DFT results

Formula  Space group  Case  Functional  Remark  Substitution energy [eV]
orthorhombic Pd<sub>3</sub>Nb<sub>13</sub>  Amm2  hafnium substituting for niobium (site 5 of 7), 1/26 substitution  PET-OMAD-S (machine-learned potential)  -  -0.08
trigonal WTiCN  P3  niobium substituting for titanium (site 3 of 3), 1/9 substitution  r2SCAN+rVV10  -  0.19
rhombohedral AlYCO  R-3m  arsenic substituting for carbon, 1/8 substitution  r2SCAN+D3(BJ)  doubtful  -0.57
trigonal Pt<sub>3</sub>HfSe<sub>6</sub>Te<sub>2</sub>  P3m1  bismuth substituting for selenium (site 2 of 6), 1/18 substitution  r2SCAN+D3(BJ)  -  0.61
monoclinic Ga<sub>2</sub>Cu<sub>3</sub>Ca<sub>2</sub>  C2/m  tin substituting for gallium, 1/8 substitution  PET-OMAD-S (machine-learned potential)  -  -0.09
VNi3Se4  P-43m  Pt substituting for Ni, 1 in 12  DFT-r2SCAN  doubtful: it includes the strain energy of another functional's geometry  0.33
wurtzstannite copper zinc tin sulfide  -  mercury substituting for zinc, 1/4 substitution  r2SCAN+D3(BJ)+SOC  doubtful: it includes the strain energy of another functional's geometry  1.51
monoclinic Al<sub>5</sub>Ni<sub>2</sub>Zr  C2/m  hafnium substituting for zirconium, 1/4 substitution  vdW-DF  doubtful: it includes the strain energy of another functional's geometry  0.41
Ba3Al5  P63/mmc  In substituting for Al (3-fold site), 1 in 20  PET-OMat-S (machine-learned potential)  -  -0.36
Ta2NbW5  P-4m2  Sc substituting for Nb, 1 in 4  r2SCAN+SOC  doubtful: it includes the strain energy of another functional's geometry  1.20
orthorhombic ordered Sn<sub>0.375</sub>Ge<sub>0.625</sub>  Fmm2  antimony substituting for germanium (site 2 of 3), 1/20 substitution  r2SCAN+SOC  doubtful: it includes the strain energy of another functional's geometry  0.37
orthorhombic ordered Zr<sub>0.125</sub>Ti<sub>0.875</sub>N  Cmmm  oxygen substituting for nitrogen (site 1 of 3), 1/16 substitution  MACE-MPA-0 (machine-learned potential)  -  -1.74
rhombohedral Sn<sub>3</sub>GeSi<sub>2</sub>N<sub>8</sub>  R3m  phosphorus substituting for nitrogen (next to 2 Si and 2 Sn), 1/16 substitution  DFT-HSE06  -  2.59
scheelite-type calcium molybdate  -  rhodium substituting for calcium, 1/8 substitution  r2SCAN+rVV10  -  8.38
rhombohedral Zn<sub>2</sub>RbBO<sub>3</sub>Br<sub>2</sub>  R32  sulfur substituting for bromine, 1/8 substitution  MACE-MPA-0 (machine-learned potential)  -  2.56
TiVWMn  F-43m  Li substituting for Mn, 1 in 8  DFT-HSE06  doubtful: it includes the strain energy of another functional's geometry  0.47